WSe2, sheet / PBE / electron affinity (EA): 3.55 eV
CdPbO2, sheet, +2% biaxial strain in its plane / HSE03 / electron affinity (EA): 2.19 eV
ordered W0.5Mo0.5S2, 2D slab / PBE0@PBE / electron affinity (EA): 3.47 eV
S2Se2SnZr, 2D slab, -1% uniaxial strain along a shortest lattice vector / HSE03 (remark: doubtful) / electron affinity (EA): 6.20 eV